Formula; Symmetry; Theory; Remark; Result
Zr5Se8; R-3m; GFN1-xTB (tight binding); -; atomic volume 24.7 Å³/atom
Pd8Cd; I4/mmm; MACE-MPA-0 (machine-learned potential); without LO-TO splitting; highest phonon wavenumber at q = 0 (without LO–TO splitting) 174 1/cm
ZrFePt4; F-43m; SevenNet-0 (machine-learned potential); -; atomic volume 17.0 Å³/atom
PdTeO3; P21/m; rev-vdW-DF2; -; atomic volume 15.1 Å³/atom